MACE-MPA-0 (machine-learned potential) predicts that CoAgCu₂ [No. 187] (remark: without LO-TO splitting) has a highest optical phonon frequency at Γ of 222 1/cm.
PBE predicts that LiAg₃Br₄ [No. 12] (remark: without LO-TO splitting) has a highest optical phonon frequency at Γ of 187 1/cm.
LDA predicts that InGa2Sb3 [I-4m2] (remark: without LO-TO splitting) has a highest optical phonon frequency at Γ of 213 1/cm.
PET-OMat-S (machine-learned potential) gives HfMoFe2Sb2 [R3m] (remark: without LO-TO splitting) a highest optical phonon frequency at Γ of 307 1/cm.